{"compound": "dissociation of Mo(NH)(PF₃)* into Mo(NH)* and PF₃* on Mo/N-terminated β-Mo₂N(001)", "method": "rev-vdW-DF2", "remark": "this method puts whole depositions too far uphill; the program warned about an electronic state", "reaction energy relative to isolated adsorbed species, without coadsorbate interactions [eV]": 0.49}